Computed values

trigonal Zn2PBr (P3m1) by DFT (LDA) -> lowest optical phonon at the zone centre (negative if imaginary) 38.79 cm⁻¹